{"formula": "clinopyroxene-type lithium metavanadate", "xc": "r2SCAN+U, harmonic", "lowest optical phonon at Γ (negative if imaginary) by r2SCAN+U [cm⁻¹]": -37, "highest phonon at Γ without the LO shift by r2SCAN+U [cm⁻¹]": 1007, "lowest phonon among the waves that double the cell (negative if imaginary) by r2SCAN+U [cm⁻¹]": -47, "most imaginary phonon (negative, or 0 if there is none) by r2SCAN+U [cm⁻¹]": -47, "top of the phonon spectrum by r2SCAN+U [cm⁻¹]": 1048}
{"formula": "CoHPO3·H2O", "sg": "Ama2", "xc": "harmonic phonons (r2SCAN+U+rVV10, with PBEsol+U's Born charges)", "lowest optical phonon at Γ (negative if imaginary) by r2SCAN+U [cm⁻¹]": 125, "highest phonon at Γ without the LO shift by r2SCAN+U [cm⁻¹]": 3619, "lowest phonon among the waves that double the cell (negative if imaginary) by r2SCAN+U [cm⁻¹]": -55, "most imaginary phonon (negative, or 0 if there is none) by r2SCAN+U [cm⁻¹]": -55, "top of the phonon spectrum by r2SCAN+U [cm⁻¹]": 3647}
{"formula": "FeInV2O8", "sg": "C2/m", "xc": "harmonic phonons (r2SCAN+U, with PBEsol+U's Born charges)", "lowest optical phonon at Γ (negative if imaginary) by r2SCAN+U [cm⁻¹]": 128, "highest phonon at Γ without the LO shift by r2SCAN+U [cm⁻¹]": 932, "lowest phonon among the waves that double the cell (negative if imaginary) by r2SCAN+U [cm⁻¹]": 71, "most imaginary phonon (negative, or 0 if there is none) by r2SCAN+U [cm⁻¹]": 0, "top of the phonon spectrum by r2SCAN+U [cm⁻¹]": 1000, "mean phonon frequency by r2SCAN+U [cm⁻¹]": 398}
{"formula": "cobalt tellurite (CoTeO3)", "sg": "R-3", "xc": "harmonic phonons (r2SCAN+U+rVV10, with PBEsol+U's Born charges)", "lowest optical phonon at Γ (negative if imaginary) by r2SCAN+U [cm⁻¹]": 110, "highest phonon at Γ without the LO shift by r2SCAN+U [cm⁻¹]": 752, "lowest phonon among the waves that double the cell (negative if imaginary) by r2SCAN+U [cm⁻¹]": 32, "most imaginary phonon (negative, or 0 if there is none) by r2SCAN+U [cm⁻¹]": 0, "top of the phonon spectrum by r2SCAN+U [cm⁻¹]": 757, "mean phonon frequency by r2SCAN+U [cm⁻¹]": 331}
{"formula": "K2V(PO4)2", "sg": "P-3", "xc": "harmonic phonons (r2SCAN+U, with PBEsol+U's Born charges)", "lowest optical phonon at Γ (negative if imaginary) by r2SCAN+U [cm⁻¹]": 104, "highest phonon at Γ without the LO shift by r2SCAN+U [cm⁻¹]": 1158, "lowest phonon among the waves that double the cell (negative if imaginary) by r2SCAN+U [cm⁻¹]": -28, "most imaginary phonon (negative, or 0 if there is none) by r2SCAN+U [cm⁻¹]": -28, "top of the phonon spectrum by r2SCAN+U [cm⁻¹]": 1165}
{"formula": "Ni16Si7PoO32", "sg": "P-43m", "xc": "harmonic phonons (r2SCAN+U, with PBEsol+U's Born charges)", "lowest optical phonon at Γ (negative if imaginary) by r2SCAN+U [cm⁻¹]": 82, "highest phonon at Γ without the LO shift by r2SCAN+U [cm⁻¹]": 885, "lowest phonon among the waves that double the cell (negative if imaginary) by r2SCAN+U [cm⁻¹]": 60, "most imaginary phonon (negative, or 0 if there is none) by r2SCAN+U [cm⁻¹]": 0, "top of the phonon spectrum by r2SCAN+U [cm⁻¹]": 943, "mean phonon frequency by r2SCAN+U [cm⁻¹]": 420}